formula	symmetry	case	method	remark	result
B-niobium pentoxide	-	Pr replacing Nb (PrNb)	HSE06 hybrid DFT	further charges may be stable; 4f levels left out	(2+/2-) charge transition level above the VBM 1.63 eV; (2+/2-) charge transition level below the CBM 2.44 eV
β-gallium oxide	-	Al–Fe defect pair (AlGa–FeGa)	PBE0	-	(+/0) charge transition level above the VBM 1.01 eV; (0/-) charge transition level above the VBM 4.15 eV
Ca3SbBO3	P63/mmc	O-site vacancy (VO)	HSE06 hybrid DFT	-	(2+/+) charge transition level above the VBM 0.61 eV; (2+/+) charge transition level below the CBM 2.29 eV; (+/0) charge transition level above the VBM 0.84 eV; (+/0) charge transition level below the CBM 2.06 eV
CaCuN	P42/mmc	Mg replacing Cu (MgCu)	r²SCAN with HSE06 band edges	further charges may be stable	(+/0) charge transition level above the VBM 1.37 eV; (+/0) charge transition level below the CBM 0.01 eV
sodium orthogermanate	P-1	Al replacing Ge (AlGe)	r²SCAN with HSE06 band edges	further charges may be stable	(0/-) charge transition level above the VBM 2.60 eV; (0/-) charge transition level below the CBM 2.06 eV
zinc-blende MgSe	F-43m	interstitial Li	HSE06 hybrid DFT	-	(+/0) charge transition level above the VBM 3.60 eV; (+/0) charge transition level below the CBM 0.07 eV
ilmenite-type MgSnO3	R-3	Li on Mg's site	HSE06 hybrid DFT	-	(+/-) charge transition level above the VBM 1.06 eV; (+/-) charge transition level below the CBM 3.45 eV
α-quartz silica	-	As–O defect pair (As_Si–O_i)	r2SCAN meta-GGA	-	(+/0) charge transition level above the VBM 1.25 eV; (0/-) charge transition level above the VBM 2.10 eV
LaCuHf2N4	Cmcm	Al on Hf's site	HSE06 hybrid DFT	-	(0/-) charge transition level above the VBM 0.00 eV; (0/-) charge transition level below the CBM 1.01 eV
thortveitite-type lutetium pyrosilicate	-	Si interstitial (Si_i)	HSE06 hybrid DFT	-	(0/2-) charge transition level above the VBM 5.37 eV; (0/2-) charge transition level below the CBM 1.16 eV
calcium fluoride	Fm-3m	S replacing F (SF)	HSE06 hybrid DFT	further charges may be stable	(3+/2+) charge transition level above the VBM 2.36 eV; (3+/2+) charge transition level below the CBM 7.09 eV; (2+/+) charge transition level above the VBM 2.63 eV; (2+/+) charge transition level below the CBM 6.82 eV; (+/0) charge transition level above the VBM 3.90 eV; (+/0) charge transition level below the CBM 5.55 eV
Cd2ZnSe3	Imm2	F on Se's site, site 2b at 0 0.5 0.72	HSE06 hybrid DFT	-	(+/0) charge transition level above the VBM 1.69 eV; (+/0) charge transition level below the CBM 0.02 eV
TbBi2O4Br	P4/mmm	Bi vacancy	r²SCAN with HSE06 band edges	further charges may be stable; 4f levels left out	(2+/+) charge transition level above the VBM 0.58 eV; (2+/+) charge transition level below the CBM 1.69 eV; (+/3-) charge transition level above the VBM 0.90 eV; (+/3-) charge transition level below the CBM 1.38 eV
Ag4CdSi2S7	Cc	P on Si's site, site 4a at 0.14 0.19 0.72	HSE06 hybrid DFT	further charges may be stable	(+/-) charge transition level above the VBM 1.42 eV; (+/-) charge transition level below the CBM 0.96 eV
sulvanite Cu3NbTe4	P-43m	Nb antisite on the Cu site (NbCu)	r²SCAN+rVV10 with HSE06 band edges	-	(2+/+) charge transition level above the VBM 0.08 eV; (2+/+) charge transition level below the CBM 1.44 eV; (+/0) charge transition level above the VBM 0.62 eV; (+/0) charge transition level below the CBM 0.90 eV; (0/-) charge transition level above the VBM 1.24 eV; (0/-) charge transition level below the CBM 0.28 eV
wurtzite AlN	P63mc	Zn on Al's site next to a vacancy of N	HSE06 hybrid DFT	-	(2+/+) charge transition level above the VBM 1.39 eV; (2+/+) charge transition level below the CBM 4.21 eV; (+/0) charge transition level above the VBM 1.46 eV; (+/0) charge transition level below the CBM 4.14 eV; (0/-) charge transition level above the VBM 4.88 eV; (0/-) charge transition level below the CBM 0.72 eV
Ag2MgSnS4	P-42m	Al replacing Mg (AlMg)	DD-RSH-CAM	further charges may be stable	(+/-) charge transition level above the VBM 2.11 eV; (+/-) charge transition level below the CBM 0.04 eV
La4Si2O7Se3	I41/amd	O-site vacancy (VO), site multiplicity 16, Wyckoff letter h, frac. coords 0 0.03 0.17	DD-RSH-CAM	further charges may be stable	(2+/0) charge transition level above the VBM 1.84 eV; (2+/0) charge transition level below the CBM 2.05 eV
chalcopyrite copper gallium disulfide	-	Tm at the Cu position	r²SCAN with HSE06 band edges	further charges may be stable; 4f levels left out	(2+/0) charge transition level above the VBM 1.57 eV; (2+/0) charge transition level below the CBM 0.58 eV
hafnium trisulfide	Cmcm	Hf-site vacancy (VHf)	r²SCAN+rVV10 with HSE06 band edges	further charges may be stable	(2+/+) charge transition level above the VBM 0.15 eV; (2+/+) charge transition level below the CBM 1.64 eV; (+/-) charge transition level above the VBM 0.63 eV; (+/-) charge transition level below the CBM 1.16 eV; (-/2-) charge transition level above the VBM 1.30 eV; (-/2-) charge transition level below the CBM 0.49 eV
benzenesulfonamide	Pc	H-site vacancy (VH), on the 2a site, fractional coordinates 0.93, 0.14, 0.53	r²SCAN+rVV10 with HSE06 band edges	-	(+/0) charge transition level above the VBM 0.09 eV; (+/0) charge transition level below the CBM 4.83 eV; (0/-) charge transition level above the VBM 3.59 eV; (0/-) charge transition level below the CBM 1.33 eV
Ca3Al2As4	C2/c	As antisite on the Al site (AsAl)	r²SCAN with HSE06 band edges	further charges may be stable	(2+/+) charge transition level above the VBM 0.06 eV; (2+/+) charge transition level below the CBM 1.67 eV; (+/0) charge transition level above the VBM 0.27 eV; (+/0) charge transition level below the CBM 1.46 eV; (0/2-) charge transition level above the VBM 1.08 eV; (0/2-) charge transition level below the CBM 0.65 eV
ordered CdTe0.25Se0.75	R3m	interstitial H (H_i)	r²SCAN+rVV10 with HSE06 band edges	-	(+/0) charge transition level above the VBM 0.90 eV; (+/0) charge transition level below the CBM 0.02 eV
diamond cubic Si	Fd-3m	As on Si's site next to Zn on Si's site	HSE06 hybrid DFT	-	(+/0) charge transition level above the VBM 0.01 eV; (+/0) charge transition level below the CBM 1.13 eV; (0/-) charge transition level above the VBM 0.32 eV; (0/-) charge transition level below the CBM 0.82 eV